First-principles data

Li2SbOF5 (space group #144)
functional: SevenNet-l3i5+D3(BJ) (machine-learned potential)
lowest optical phonon at the zone centre (negative if imaginary): 64.06 cm⁻¹

ordered AlAs0.5Sb0.5 (space group #115)
functional: PET-OMat-S (machine-learned potential)
lowest optical phonon at the zone centre (negative if imaginary): 77.94 cm⁻¹

ordered AlP0.625As0.375 (space group #6)
functional: GFN1-xTB (tight binding)
lowest optical phonon at the zone centre (negative if imaginary): 54.26 cm⁻¹

Zn3Cd4BeS8 (space group #6)
functional: MACE-MPA-0+D3(BJ) (machine-learned potential)
lowest optical phonon at the zone centre (negative if imaginary): 34.05 cm⁻¹

NbTa2PO2 (space group #6)
functional: SevenNet-l3i5 (machine-learned potential)
remark: doubtful: it relaxed to a cell whose proportions differ from the given one's by over 8%
lowest optical phonon at the zone centre (negative if imaginary): 91.72 cm⁻¹

Al2CuIr (space group #123), biaxially strained by -3% in the (100) plane
functional: GGA-PBE
lowest optical phonon at the zone centre (negative if imaginary): 113.9 cm⁻¹

Be12Zr (space group I4/mmm)
functional: GGA-PBE
remark: doubtful
lowest optical phonon at the zone centre (negative if imaginary): 253.2 cm⁻¹

InBC (space group #187)
functional: MACE-MPA-0 (machine-learned potential)
remark: doubtful: it relaxed to a cell whose proportions differ from the given one's by over 8%
lowest optical phonon at the zone centre (negative if imaginary): -80.49 cm⁻¹

MoZrN2 (space group #187)
functional: MACE-MPA-0 (machine-learned potential)
lowest optical phonon at the zone centre (negative if imaginary): 161.3 cm⁻¹

Al2GaInN4 (space group #111), biaxially strained by +1% in the (001) plane, cell otherwise fixed
functional: GGA-PBEsol
lowest optical phonon at the zone centre (negative if imaginary): 152.4 cm⁻¹
mean electronic relative permittivity: 5.813

GeS, 2D sheet
functional: GGA-PBE
lowest optical phonon at the zone centre (negative if imaginary): 86.98 cm⁻¹

AlCuRu (space group #216), biaxially strained by -3% in the (111) plane
functional: GGA-PBE
lowest optical phonon at the zone centre (negative if imaginary): 212.7 cm⁻¹

ordered Mg0.5Cd0.5Te (space group #123)
functional: PET-OMAD-S (machine-learned potential)
lowest optical phonon at the zone centre (negative if imaginary): 26.42 cm⁻¹

ZrRuN2 (space group R-3m)
functional: SevenNet-0+D3(BJ) (machine-learned potential)
lowest optical phonon at the zone centre (negative if imaginary): -167.9 cm⁻¹

As2Sb2SeS3Te2, 2D sheet
functional: GGA-PBEsol
lowest optical phonon at the zone centre (negative if imaginary): -34.88 cm⁻¹

SnAlZn6 (space group #166)
functional: PET-OMAD-S (machine-learned potential)
lowest optical phonon at the zone centre (negative if imaginary): 35.58 cm⁻¹

FeVP2S6 (space group #5)
functional: rVV10
lowest optical phonon at the zone centre (negative if imaginary): 47.12 cm⁻¹

AlZrB4 (space group #47), biaxially strained by +2% in the (001) plane
functional: PET-MAD-S 1.6 (machine-learned potential)
lowest optical phonon at the zone centre (negative if imaginary): 124.6 cm⁻¹

ScLaO3 (space group #194), +1% uniaxial deformation along [0001]
functional: GGA-PBEsol
lowest optical phonon at the zone centre (negative if imaginary): 76.69 cm⁻¹
mean electronic relative permittivity: 4.486

CoRh (space group #187), biaxially strained by +3% in the (0001) plane
functional: GGA-PBEsol
lowest optical phonon at the zone centre (negative if imaginary): 160.3 cm⁻¹

cubic CaRbCl3
functional: GGA-PBE
lowest optical phonon at the zone centre (negative if imaginary): 13.94 cm⁻¹

δ-WN, -0.75% uniaxial deformation along [11-20]
functional: MACE-MPA-0 (machine-learned potential)
lowest optical phonon at the zone centre (negative if imaginary): 471.5 cm⁻¹

wurtzite CdSe (space group #186), -3% uniaxial deformation along [0001]
functional: MACE-MPA-0 (machine-learned potential)
lowest optical phonon at the zone centre (negative if imaginary): 33.25 cm⁻¹

ordered In0.5Al0.5Sb (space group #156), +2% strain along the [11-20] axis, no transverse cell relaxation
functional: DFT-LDA
lowest optical phonon at the zone centre (negative if imaginary): 37.97 cm⁻¹